First-principles data

Calculations on the gas-phase dissociation MoCp2F⁻ → MoCp2⁻ + F with ωB97M-V//ωB97X-D3(BJ) (remark: not checked against measurements) yield a dissociation energy D_0 of 4.78 eV. Calculations on the conversion of adsorbed C5H4Et and one O adatom into the adsorbates cyclo[C(CHCH3)CHCHCHCH] and OH on Ru(10-11) with rev-vdW-DF2 yield a d_TS(C-H), breaking bond of 1.44 Å, a H-O separation at the saddle point for the nascent bond of 1.35 Å, a rigid-slab imaginary frequency at the first-order saddle point, given as a positive number of 1447 1/cm, a q_ads(TS), net Bader charge of -1.21 e and a ZPE correction to the forward barrier of -0.13 eV. Calculations on gaseous SbOBr3 (name: tribromooxoantimony) with ωB97M-V without VV10//ωB97X-D3(BJ) (remark: not checked against measurements) yield a static isotropic electronic polarizability α_iso of 16.3 Å3. Calculations on wurtzite AlN doped with 25% Sc on the cation sites (unstressed, disorder represented by a single Al36Sc12N48 quasirandom cell) with HSE06 (remark: the same calculation in r2SCAN+rVV10 missed its lab check) yield a high-frequency dielectric constant perpendicular to the c axis of 4.59 and an ε_∞,∥ of 4.80. Calculations on one HF molecule in F-doped silicon oxide (SiOF) with 7 at.% F (amorphous Si36F8O68 model) (at one supercell's bottleneck, ringed by 13 Si and 13 O atoms and centred 2.34 Å from the nearest atom of the empty host, with a closest H–O contact of 1.80 Å) with r2SCAN on r2SCAN+rVV10 geometries (remark: not checked against measurements; the glass is a bond-switching model) yield a bottleneck energy of the easiest permeation path through the glass, relative to the permeant in vacuum of -0.11 eV and a bottleneck energy of the easiest diffusion path through the glass, relative to the most stable site of 0.23 eV. Calculations on the transition state for the gas-phase protolysis reaction HfCl4 + HCOOH → Hf(HCOO)Cl3 + HCl (via the spin-singlet route) with ωB97X-D3(BJ) yield a Hf···Cl separation in the bond undergoing cleavage of 2.81 Å, a Mayer bond order of the breaking Hf–Cl bond of 0.33, a H···O separation in the bond undergoing cleavage of 1.86 Å, a Mayer bond order of the breaking H–O bond of 0.05, a length of the forming Hf–O bond of 2.06 Å and a MBO(Hf···O) for the bond being formed of 0.87. With B2GP-PLYP-D3(BJ)//ωB97X-D3(BJ), we obtain for the gas-phase dissociative electron attachment e⁻ + SO2Cl → SOCl⁻ + O (remark: not checked against measurements; a ground state's spin is unsure) a thermochemical reaction threshold ΔE(0 K) of 1.65 eV. Calculations on the gas-phase insertion Al(CH3CH(CH3)O)(CH3)2 + SiH2 → Al(CH3CH(CH3)O)(SiH2CH3)(CH3) with ωB97M-V//ωB97X-D3(BJ) yield an enthalpy of reaction at 298 K of -209.3 kJ/mol, a reaction free energy ΔG at 100 °C and 1 bar of -146.1 kJ/mol, a reaction free energy ΔG at 200 °C and 1 bar of -128.9 kJ/mol, a reaction free energy ΔG at 300 °C and 1 bar of -111.8 kJ/mol and a reaction free energy ΔG at 400 °C and 1 bar of -94.8 kJ/mol. Calculations on Al adatom on free-standing 1L 1H-MoS2 with a MoS6 nanopore (one Mo and all six S bonded to it absent) (adatom binding site, substrate supercell of 74 atoms) with r2SCAN+rVV10 yield an E_HOMO vs. vacuum level on the side with the atom of -5.92 eV and a lowest unoccupied molecular orbital (LUMO) energy with respect to the vacuum on the atom's side of the sheet of -5.52 eV. Calculations on the CoCl2(TMEDA)/SiH3CH3 thermal ALD process for CoSi on CoSi(100) with mixed Co/Si termination (doses: 10 Pa for 2 s then 100 Pa for 10 s, with 5 s purges, tmeda: tetramethylethylenediamine) with a mean-field microkinetic model on optB88-vdW//rev-vdW-DF2 (worse than guessing on published processes) (remark: this model missed its lab check; growth from the precursor alone may be false; the precursor already loosens a ligand as it lands; the model has no sink for the precursor's carbon, so any that stays limits growth; some by-products' volatility is assumed; unlimited, CVD-like growth from an endless supply of gas, off the film's composition, with solid C favoured; the amount may depend on the film's assumed reach) yield a net number of Co atoms deposited per unit area per cycle at 400 °C of 35 atoms/nm² and a net number of Si atoms deposited per unit area per cycle at 400 °C of 70 atoms/nm². Calculations on interstitial H near the interface of amorphous Al2O3 on amorphous InGaZnO4 (2.1 Å into the amorphous InGaZnO4 from interface 1, bonded to 1 O at charge +1, bonded to 1 Zn at charge -1, Fermi level at the VBM of amorphous InGaZnO4, against H2 molecules) with HISS (remark: one site in one model; not checked against measurements) yield a ΔH_f (q = +1) of -4.24 eV, a ΔH_f (q = 0) of 2.41 eV and a ΔH_f (q = -1) of 4.68 eV. Calculations on a Hf-on-Si substitution in beta-Si3N4 (spin-polarized, total moment 1 μB at charge state -1 and 0 μB at charge state -2) with HSE06 (remark: such barriers missed their lab check, and real ones can be far lower) yield a classical electron capture barrier at charge -1 from the configuration coordinate diagram of 0.07 eV, a Marcus activation energy for electron capture by the defect in charge state -1 of 0.08 eV and a ΔE_b for h⁺ capture (Marcus), initial charge state -2 of 2.33 eV. Calculations on the adsorbed product of the step O-Hf(MeCp)2(OMe)* + H2O + H2O → O-Hf(MeCp)2(OH)* + MeOH + H2O (earlier: Hf(MeCp)2Me(OMe) binds at O-H and loses Me as CH4) on (101) face of alpha-cristobalite SiO2 carrying 4.9 hydroxyls per square nanometre as single silanols (coverage = 0.61/nm2) with r2SCAN on r2SCAN+rVV10 geometries (remark: the product may have lower forms) yield a vacuum-level shift upon adsorption (vs. the adsorbate-free surface) of -0.95 eV. With PBEsol on r2SCAN+rVV10 geometries, we obtain for a shorted capacitor of polar (Pca21) Hf0.5Zr0.5O2 (001) between Mo(110) electrodes (8 cation planes thick, ordered alloy, bcc Mo strained to fit the film, abrupt single-domain model, polarization counted from cubic fluorite, with 1/2 O removed for each outermost cation at its top interface, polarized toward the top interface) (remark: the same calculation in HSE06 missed its lab check) an n-type SBH (polarization away from the interface) of 1.34 eV, an n-type Schottky barrier with polarisation pointing towards the interface of 0.80 eV, a hole Schottky barrier height with polarization pointing away from the interface of 2.69 eV and a hole barrier height for polarization directed toward the interface of 3.24 eV. With HSE06, we obtain for a Nb-on-Al substitution in wurtzite AlN (remark: less sure for a partly filled d or f shell; the host's gap may be too narrow) a (+/2+) CTL above the VBM of 2.76 eV, a (+/2+) CTL below the CBM of 2.84 eV, a (0/+) CTL above the VBM of 3.53 eV, a (0/+) CTL below the CBM of 2.07 eV, a (-/0) CTL above the VBM of 5.14 eV and a (-/0) CTL below the CBM of 0.46 eV. Calculations on P on Al's site in α-Al2O3 in R-3c with r2SCAN with HSE06 band edges (remark: the host's gap may be too narrow) yield a (0/2+) CTL above the VBM of 4.74 eV, a (0/2+) CTL below the CBM of 3.37 eV, a (-/0) CTL above the VBM of 6.05 eV, a (-/0) CTL below the CBM of 2.06 eV, a (2-/-) CTL above the VBM of 6.40 eV and a (2-/-) CTL below the CBM of 1.71 eV.